DFT results

Crystal  System  Method  Remark  Second-lowest majority-spin Ti d conduction-band level, mean energy above the VBM [eV]  Bottom of the second-lowest majority-spin titanium d level in the conduction band above the valence band edge [eV]  Upper band edge of the 2nd-lowest Ti d level (majority spin) in the CB above the VB edge [eV]  Occupation of the second-lowest resonant Ti d level in the conduction band, spin-majority channel [%]  Fraction on the titanium atom of the second-lowest majority-spin Ti d level in the conduction band [%]
β-Ga2O3 (C2/m) with Ti on 1.67% of the Ga sites (6.3×10²⁰ cm⁻³)  periodic array of neutral dopants, site beside 6 O, at the undoped r2SCAN lattice, no spin-orbit coupling  LAK on r2SCAN geometries  not checked against measurements; dopant states pin the Fermi level, so the carrier count is an estimate  4.72  4.57  4.92  0.0  76